Calculated properties

Within HSE06, As1 Ba1 Mo1 O6 (P312, trigonal) is found to have a computed bandgap energy of 1.61 eV. Ga2 In1 P3 (I-4m2, tetragonal) (+2.4% isotropic strain within the (001) plane) was studied in DD-RSH-CAM, where its computed bandgap energy equals 1.71 eV.